According to r2SCAN with HSE06 band edges, Li on Be's site in Be2TeS (space group I-42d) (in the growth that favours it most) (remark: further charges may be stable) has a defect formation energy at the valence band maximum (q = 0) of 1.20 eV and a defect formation energy at the valence band maximum (q = -1) of 1.95 eV.